Calculated properties

β-Ga2O3, defect pair of Hf substituting for Ga and a vacant Ga site, charge 0, spin 1, on the Ga site with 4 O at a mean 1.84 Å and the Ga site with 4 O at a mean 1.84 Å, about C2h symmetry, nucleus: Ga with 4 O at 1.82 to 1.86 Å, 4.28 Å from the atom with the most spin, mean of 2 alike | PBEsol on HSE06 geometries (remark: the isotropic part lacks core polarization) | isotropic ⁶⁹Ga hyperfine coupling a -3.66 MHz | axial ⁶⁹Ga hyperfine coupling b (A∥ = a + 2b) 0.14 MHz
hexagonal GaN, defect pair of Cd substituting for Ga and a vacant N site, charge +1, spin 1/2, about Cs symmetry, nucleus: Ga with 3 N at 1.89 Å, 3.24 Å from the atom with the most spin | PBEsol on HSE06 geometries (remark: this charge is never the stable one; the isotropic part lacks core polarization) | isotropic ⁶⁹Ga hyperfine coupling a 4.22 MHz | axial ⁶⁹Ga hyperfine coupling b (A∥ = a + 2b) 18.9 MHz
cubic GaAs, defect pair of O substituting for As and Sn substituting for Ga, charge +1, spin 1/2, about C3v symmetry, nucleus: Ga with 1 O at 2.03 Å and 3 As at 2.44 to 2.51 Å, 3.82 Å from the atom with the most spin, mean of 3 alike | PBEsol on HSE06 geometries (remark: this charge is never the stable one; the isotropic part lacks core polarization) | isotropic ⁶⁹Ga hyperfine coupling a 1.06 MHz | axial ⁶⁹Ga hyperfine coupling b (A∥ = a + 2b) 2.48 MHz
zinc-blende GaP (space group F-43m), P on Ga's site, charge +1, spin 1/2, about C3v symmetry, nucleus: Ga with 4 P at 2.36 Å, 5.87 Å from the atom with the most spin, mean of 3 alike | PBEsol on HSE06 geometries (remark: the isotropic part lacks core polarization) | isotropic ⁶⁹Ga hyperfine coupling a 46.2 MHz | axial ⁶⁹Ga hyperfine coupling b (A∥ = a + 2b) 1.93 MHz